compound & space group & method & average Bader charge of Y [e] & average Bader charge of Ni [e] & average Bader charge of Pt [e] \\
\hline
Y$_{2}$NiPt & P2$_{1}$/m, monoclinic & r²SCAN & 1.62 & -1.44 & -1.80 \\